At the r²SCAN level, rhombohedral YZrAs₂ (R3̄m) shows a modulus of rigidity (G) of 64.2 GPa, an elastic modulus (E) of 160 GPa, a Poisson ratio (ν) of 0.24, a mass density of 6.16 g/cm³, a bulk modulus −V(∂P/∂V) of 103 GPa and a universal anisotropy index A^U of 0.98.
At the r2SCAN+rVV10 level, C13H10BrNO2 (P-1) shows a modulus of rigidity (G) of 5.3 GPa, an elastic modulus (E) of 13.9 GPa, a Poisson ratio (ν) of 0.31, a mass density of 1.75 g/cm³, a bulk modulus −V(∂P/∂V) of 11.8 GPa and a universal anisotropy index A^U of 2.2.
According to r²SCAN, hexagonal SrCuSi (P6₃/mmc) has a modulus of rigidity (G) of 29.4 GPa, an elastic modulus (E) of 76.3 GPa, a Poisson ratio (ν) of 0.30, a mass density of 4.39 g/cm³, a bulk modulus −V(∂P/∂V) of 62.3 GPa and a universal anisotropy index A^U of 0.51.
According to r²SCAN, hexagonal Gd₃NiAlS₇ (P6₃) has a modulus of rigidity (G) of 36.6 GPa, an elastic modulus (E) of 92.7 GPa, a Poisson ratio (ν) of 0.27, a mass density of 5.22 g/cm³, a bulk modulus −V(∂P/∂V) of 66.0 GPa and a universal anisotropy index A^U of 0.10.
According to r²SCAN, rhombohedral CoPtSi₄ (R3̄m) has a modulus of rigidity (G) of 53.8 GPa, an elastic modulus (E) of 147 GPa, a Poisson ratio (ν) of 0.36, a mass density of 7.18 g/cm³, a bulk modulus −V(∂P/∂V) of 179 GPa and a universal anisotropy index A^U of 1.1.
At the r²SCAN level, BaSi6 (Cmcm) shows a modulus of rigidity (G) of 45.9 GPa, an elastic modulus (E) of 115 GPa, a Poisson ratio (ν) of 0.26, a mass density of 3.62 g/cm³, a bulk modulus −V(∂P/∂V) of 78.3 GPa and a universal anisotropy index A^U of 0.89.
Experiment gives CdFe2O4 (Fd-3m) a density of 5.76 g/cm³ (spinel, X-ray density). According to r2SCAN+U, spinel CdFe₂O₄ has a modulus of rigidity (G) of 51.0 GPa, an elastic modulus (E) of 139 GPa, a Poisson ratio (ν) of 0.36, a mass density of 5.75 g/cm³, a bulk modulus −V(∂P/∂V) of 170 GPa and a universal anisotropy index A^U of 1.2.
At the r²SCAN level, orthorhombic Zr₅Ru₆Sb (Immm) shows a modulus of rigidity (G) of 82.1 GPa, an elastic modulus (E) of 216 GPa, a Poisson ratio (ν) of 0.32, a mass density of 9.57 g/cm³, a bulk modulus −V(∂P/∂V) of 196 GPa and a universal anisotropy index A^U of 0.02.
At the r²SCAN level, BaGaSi (P-6m2) shows a modulus of rigidity (G) of 43.6 GPa, an elastic modulus (E) of 103 GPa, a Poisson ratio (ν) of 0.18, a mass density of 4.87 g/cm³, a bulk modulus −V(∂P/∂V) of 53.4 GPa and a universal anisotropy index A^U of 0.09.
According to r²SCAN, tetragonal Hf₂AgZn₂ (P4/mbm) has a modulus of rigidity (G) of 61.6 GPa, an elastic modulus (E) of 159 GPa, a Poisson ratio (ν) of 0.29, a mass density of 11.1 g/cm³, a bulk modulus −V(∂P/∂V) of 125 GPa and a universal anisotropy index A^U of 1.3.
At the r²SCAN level, hexagonal TiVNi₆ (P6̄m2) shows a modulus of rigidity (G) of 97.8 GPa, an elastic modulus (E) of 256 GPa, a Poisson ratio (ν) of 0.31, a mass density of 8.40 g/cm³, a bulk modulus −V(∂P/∂V) of 223 GPa and a universal anisotropy index A^U of 0.39.
According to r²SCAN, tetragonal Ta₂VSi₂ (P4/mbm) has a modulus of rigidity (G) of 135 GPa, an elastic modulus (E) of 334 GPa, a Poisson ratio (ν) of 0.24, a mass density of 10.5 g/cm³, a bulk modulus −V(∂P/∂V) of 212 GPa and a universal anisotropy index A^U of 0.31.
According to r²SCAN, tetragonal CrIr₂Zn₂ (I4/mmm) has a modulus of rigidity (G) of 86.8 GPa, an elastic modulus (E) of 227 GPa, a Poisson ratio (ν) of 0.31, a mass density of 13.9 g/cm³, a bulk modulus −V(∂P/∂V) of 193 GPa and a universal anisotropy index A^U of 2.9.
At the r2SCAN+rVV10 level, Cs3Ho2Br9 (R-3c) shows a modulus of rigidity (G) of 8.1 GPa, an elastic modulus (E) of 20.8 GPa, a Poisson ratio (ν) of 0.29, a mass density of 4.81 g/cm³, a bulk modulus −V(∂P/∂V) of 16.3 GPa and a universal anisotropy index A^U of 0.51.
At the r²SCAN level, tetragonal TiPt₈ (I4/mmm) shows a modulus of rigidity (G) of 91.3 GPa, an elastic modulus (E) of 246 GPa, a Poisson ratio (ν) of 0.35, a mass density of 19.6 g/cm³, a bulk modulus −V(∂P/∂V) of 266 GPa and a universal anisotropy index A^U of 0.32.
According to r²SCAN, hexagonal Ta₇Fe₃B₈ (P6/mmm) has a modulus of rigidity (G) of 201 GPa, an elastic modulus (E) of 487 GPa, a Poisson ratio (ν) of 0.21, a mass density of 12.9 g/cm³, a bulk modulus −V(∂P/∂V) of 281 GPa and a universal anisotropy index A^U of 0.23.
According to r²SCAN, monoclinic K₂Tc₃S₆ (C2/c) has a modulus of rigidity (G) of 21.0 GPa, an elastic modulus (E) of 53.3 GPa, a Poisson ratio (ν) of 0.27, a mass density of 3.90 g/cm³, a bulk modulus −V(∂P/∂V) of 38.1 GPa and a universal anisotropy index A^U of 0.46.
When SeS (phase not stated) is measured, the density is 3.29 g/cm³. At the r2SCAN+rVV10 level, triclinic SeS (P1) shows a modulus of rigidity (G) of 9.5 GPa, an elastic modulus (E) of 24.2 GPa, a Poisson ratio (ν) of 0.28, a mass density of 3.59 g/cm³, a bulk modulus −V(∂P/∂V) of 12.5 GPa and a universal anisotropy index A^U of 10.
At the r²SCAN level, orthorhombic Ta₄Mn₃Ru (Pmmm) shows a modulus of rigidity (G) of 129 GPa, an elastic modulus (E) of 331 GPa, a Poisson ratio (ν) of 0.29, a mass density of 14.1 g/cm³, a bulk modulus −V(∂P/∂V) of 260 GPa and a universal anisotropy index A^U of 0.30.
At the r²SCAN level, orthorhombic SrCa₂Rh (Pnma) shows a modulus of rigidity (G) of 12.8 GPa, an elastic modulus (E) of 33.4 GPa, a Poisson ratio (ν) of 0.31, a mass density of 3.56 g/cm³, a bulk modulus −V(∂P/∂V) of 27.0 GPa and a universal anisotropy index A^U of 1.2.
At the r²SCAN level, trigonal LaMgInGe₂ (P3m1) shows a modulus of rigidity (G) of 44.0 GPa, an elastic modulus (E) of 107 GPa, a Poisson ratio (ν) of 0.21, a mass density of 5.57 g/cm³, a bulk modulus −V(∂P/∂V) of 61.9 GPa and a universal anisotropy index A^U of 0.11.
At the r²SCAN level, Sr2InSn (P21/m) shows a modulus of rigidity (G) of 23.4 GPa, an elastic modulus (E) of 56.8 GPa, a Poisson ratio (ν) of 0.21, a mass density of 4.76 g/cm³, a bulk modulus −V(∂P/∂V) of 32.9 GPa and a universal anisotropy index A^U of 0.25.
At the r2SCAN+rVV10 level, monoclinic LaY₅As₆ (C2/m) shows a modulus of rigidity (G) of 54.9 GPa, an elastic modulus (E) of 134 GPa, a Poisson ratio (ν) of 0.22, a mass density of 5.65 g/cm³, a bulk modulus −V(∂P/∂V) of 81.1 GPa and a universal anisotropy index A^U of 0.57.
At the r²SCAN level, tetragonal CaLa₉Sn₂ (P4/mmm) shows a modulus of rigidity (G) of 17.8 GPa, an elastic modulus (E) of 44.9 GPa, a Poisson ratio (ν) of 0.26, a mass density of 6.14 g/cm³, a bulk modulus −V(∂P/∂V) of 31.4 GPa and a universal anisotropy index A^U of 0.52.
According to r²SCAN, orthorhombic YMn₂B₆ (Immm) has a modulus of rigidity (G) of 179 GPa, an elastic modulus (E) of 416 GPa, a Poisson ratio (ν) of 0.16, a mass density of 5.34 g/cm³, a bulk modulus −V(∂P/∂V) of 205 GPa and a universal anisotropy index A^U of 0.22.
At the r2SCAN+rVV10 level, tetragonal Sr₂RhIrSi₂ (P4̄m2) shows a modulus of rigidity (G) of 35.7 GPa, an elastic modulus (E) of 83.9 GPa, a Poisson ratio (ν) of 0.18, a mass density of 6.02 g/cm³, a bulk modulus −V(∂P/∂V) of 27.6 GPa and a universal anisotropy index A^U of 3.9.
According to r²SCAN, cubic Rb₂B₁₂H₁₂ (Fm3̄) has a modulus of rigidity (G) of 6.1 GPa, an elastic modulus (E) of 15.6 GPa, a Poisson ratio (ν) of 0.28, a mass density of 1.63 g/cm³, a bulk modulus −V(∂P/∂V) of 12.1 GPa and a universal anisotropy index A^U of 0.01.
At the r²SCAN level, orthorhombic Ag₂AsS₃ (Imm2) shows a modulus of rigidity (G) of 12.0 GPa, an elastic modulus (E) of 33.4 GPa, a Poisson ratio (ν) of 0.39, a mass density of 4.73 g/cm³, a bulk modulus −V(∂P/∂V) of 47.7 GPa and a universal anisotropy index A^U of 2.7.
According to r²SCAN, tetragonal Sr₂RuCu₃Ge₄ (P4̄m2) has a modulus of rigidity (G) of 42.8 GPa, an elastic modulus (E) of 110 GPa, a Poisson ratio (ν) of 0.29, a mass density of 6.80 g/cm³, a bulk modulus −V(∂P/∂V) of 85.4 GPa and a universal anisotropy index A^U of 0.21.
At the r²SCAN level, tetragonal LaMg₄Ag₂ (P4₂/mnm) shows a modulus of rigidity (G) of 22.1 GPa, an elastic modulus (E) of 58.1 GPa, a Poisson ratio (ν) of 0.31, a mass density of 4.66 g/cm³, a bulk modulus −V(∂P/∂V) of 51.8 GPa and a universal anisotropy index A^U of 0.59.
At the r²SCAN level, orthorhombic ZnSnAsP (I2₁2₁2₁) shows a modulus of rigidity (G) of 39.3 GPa, an elastic modulus (E) of 98.9 GPa, a Poisson ratio (ν) of 0.26, a mass density of 5.04 g/cm³, a bulk modulus −V(∂P/∂V) of 67.7 GPa and a universal anisotropy index A^U of 0.56.
According to r²SCAN, tetragonal LaCu₆Si₂ (P4/mmm) has a modulus of rigidity (G) of 60.2 GPa, an elastic modulus (E) of 156 GPa, a Poisson ratio (ν) of 0.29, a mass density of 7.28 g/cm³, a bulk modulus −V(∂P/∂V) of 124 GPa and a universal anisotropy index A^U of 0.70.